Computed values

one Nb atom on free-standing monolayer 1H-MoS2 with a vacancy of one Mo and three of its S neighbours (cut from the upper face), where it lands from above by r2SCAN+rVV10 => q$_{Bader}$(Nb) 1.33 e, Nb magnetic moment (Hirshfeld) 0.18 μ_B, net spin moment 1 μ_B, nearest-neighbour Nb–S distance 2.41 Å, nearest-neighbour Nb–Mo distance 2.69 Å
Nb on Ti's site in amorphous TiN, mean over sites by DFT (r2SCAN) (remark: a learned potential made the glass) => q$_{Bader}$(Nb) 1.67 e, V$_{Bader}$(Nb) 13.3 Å^3, magnetic moment on Nb 0.0 μ_B, distance from Nb to its nearest neighbor 2.06 Å